hybrid DFT (HSE06) predicts that SrCaTa2O4N2 (P21) has an electronic permittivity of 5.58, a lowest optical vibration at Γ of 58 cm⁻¹ and a highest vibration at Γ, with the longitudinal shift of 1006 cm⁻¹.
DFT (r2SCAN) predicts that Rb2As3 (Fmmm, No. 69) has an electronic permittivity of 5.22.
DFT (PBEsol) gives KSrIrWO6 (F-43m, No. 216) an electronic permittivity of 8.99, a lowest optical vibration at Γ of 36 cm⁻¹, a highest vibration at Γ, with the longitudinal shift of 862 cm⁻¹, a largest principal Born charge of W of 10.97 e and a largest principal refractive index of 3.00.
PBEsol+U gives CrTiSbO6 (P2/c, No. 13) an electronic permittivity of 6.68, a lowest optical vibration at Γ of 106 cm⁻¹, a highest vibration at Γ, with the longitudinal shift of 755 cm⁻¹, a static birefringence of 1.87 and a lowest polar vibration of 153 cm⁻¹.